DFT results

GGA-PBEsol run on Sn4Ge4SeSTe6 in P-1, no. 2 (remark: doubtful: the cell and its end members may not have kept one structure) finished: E_mix (ref. Sn2Ge2SeTe3 and Sn2Ge2STe3, both C2/m) = 0.578 meV per atom